{"formula": "AgIn", "sg": "P-6m2", "case": "+2.25% uniaxial strain along [11-20], other dimensions held", "xc": "RPBE", "remark": "without LO-TO splitting", "top optical phonon [cm⁻¹]": 133}
{"formula": "TaW2MoSe8", "sg": "P3m1", "xc": "DFT-PBE", "remark": "doubtful: it includes the strain energy of another functional's geometry", "energy of formation [eV per atom]": -0.62}
{"formula": "Ni6CuAl", "sg": "P4/mmm", "xc": "MACE-MPA-0 (machine-learned potential)", "volume [Å³ per atom]": 11.2}
{"formula": "Ni3Ga2Sb2", "sg": "C2/m", "xc": "DFT (LDA)", "remark": "doubtful: it includes the strain energy of another functional's geometry", "energy of formation [eV per atom]": -0.25}
{"formula": "KLaZr2O6", "sg": "P4/mmm", "xc": "SevenNet-0+D3(BJ) (machine-learned potential)", "remark": "without LO-TO splitting", "top optical phonon [cm⁻¹]": 760}
{"formula": "HgZn5Se2Te4", "sg": "P3m1", "xc": "DFT-HSE06", "calculated band gap [eV]": 1.24}
{"formula": "Pb4C3Ge", "sg": "Cm", "xc": "DFT-PBE", "volume [Å³ per atom]": 21.2}
{"formula": "rutile nickel difluoride", "xc": "DFT-r2SCAN", "mean electron mass [electron masses]": 2.18}
{"formula": "HfZr3C4", "sg": "P4/mmm", "case": "+1% biaxial strain in the (001) plane", "xc": "PW91", "calculated band gap [eV]": 0.00}
{"formula": "InCuNiSn", "sg": "Pmn21", "case": "on the lattice of AgCuNiSn", "xc": "DFT (LDA)", "density of states within about 0.2 eV of the Fermi level [states/eV per atom]": 0.337}
{"formula": "GaAlNP", "sg": "P3m1", "case": "+1% uniaxial strain along [0001]", "xc": "DFT (LDA)", "lowest optical phonon at the zone centre (negative if imaginary) [cm⁻¹]": 121.8}
{"formula": "alpha-titanium", "case": "+0.5% uniaxial strain along [1-100]", "xc": "DFT-r2SCAN", "lowest optical phonon at the zone centre (negative if imaginary) [cm⁻¹]": 149.1}
{"formula": "bismuth scandium oxide (BiScO3)", "sg": "R3c", "case": "on the lattice of BiFeO3", "xc": "DFT-HSE06", "calculated smallest direct gap [eV]": 4.117}
{"formula": "InGaPAs", "sg": "R3m", "case": "+1.5% biaxial strain in the (0001) plane, other dimensions held", "xc": "PBE0@PBE", "remark": "doubtful: a single step from semilocal orbitals may not be sound here", "calculated smallest direct gap [eV]": 0.665}
{"formula": "NaLaZr2O6", "sg": "Imm2", "case": "+3.6% biaxial strain in the (001) plane, other dimensions held", "xc": "DFT-PBEsol", "lowest optical phonon at the zone centre (negative if imaginary) [cm⁻¹]": -58.27}
{"formula": "matlockite-type BaFCl", "sg": "P4/nmm", "case": "+0.5% uniaxial strain along [110]", "xc": "DFT-PBE", "hole mass (harmonic mean over directions) [m_e]": 1.702, "energy relative to the unstrained cell [meV/atom]": 0.078, "uniaxial stress, positive in tension [GPa]": 0.232}